Computed values

1. V2OF8 [Cc]: r2SCAN+U+rVV10 density ρ 3.37 g/cm^3, formation energy ΔE_cp relative to the most competing phases -1 meV per atom
2. GdBi4CrGe6Te15 [P3]: r2SCAN+rVV10 density ρ 6.87 g/cm^3, formation energy ΔE_cp relative to the most competing phases 65 meV per atom, E_coh per atom 3.24 eV/atom
3. indium hafnium nitride In2Hf7N8 [P-3m1]: r2SCAN density ρ 11.49 g/cm^3, formation energy ΔE_cp relative to the most competing phases 71 meV per atom, E_coh per atom 6.77 eV/atom, Fermi-level density of states 0.26 per eV per atom
4. Pb2Si23O47(O2) [P1]: r2SCAN density ρ 2.74 g/cm^3, formation energy ΔE_cp relative to the most competing phases 50 meV per atom, E_coh per atom 6.25 eV/atom
5. Li2PbTeO6 [Pnn2]: r2SCAN+rVV10 density ρ 6.47 g/cm^3, formation energy ΔE_cp relative to the most competing phases -5 meV per atom, E_coh per atom 4.12 eV/atom
6. PuB6O12 [R-3]: r2SCAN+rVV10 density ρ 3.43 g/cm^3, formation energy ΔE_cp relative to the most competing phases 153 meV per atom, E_coh per atom 6.45 eV/atom
7. Pt3Cu4Be16Ge [I-42m]: r2SCAN density ρ 7.73 g/cm^3, formation energy ΔE_cp relative to the most competing phases 52 meV per atom, E_coh per atom 4.37 eV/atom, Fermi-level density of states 0.13 per eV per atom
8. intermetallic NaNi2Pt4Au3 [R-3m]: r2SCAN density ρ 16.25 g/cm^3, formation energy ΔE_cp relative to the most competing phases 68 meV per atom, E_coh per atom 4.46 eV/atom, Fermi-level density of states 0.48 per eV per atom
9. actinium antimonide AcSb2 [P4/nmm], no spin: r2SCAN density ρ 7.68 g/cm^3, E_coh per atom 3.71 eV/atom, Fermi-level density of states 0.962 per eV per atom
10. aluminum titanium oxide AlTi3O8 [P2/m]: r2SCAN+U density ρ 4.07 g/cm^3, formation energy ΔE_cp relative to the most competing phases 96 meV per atom, Fermi-level density of states 0.30 per eV per atom
11. Sr2SiO4 [Pnma]: r2SCAN density ρ 3.96 g/cm^3, formation energy ΔE_cp relative to the most competing phases 53 meV per atom, E_coh per atom 6.05 eV/atom [observed: density = 4.506 g/cm³ (orthorhombic)]
12. Ta4Tc [I4/m]: r2SCAN density ρ 15.88 g/cm^3, formation energy ΔE_cp relative to the most competing phases 17 meV per atom, E_coh per atom 7.87 eV/atom, Fermi-level density of states 0.76 per eV per atom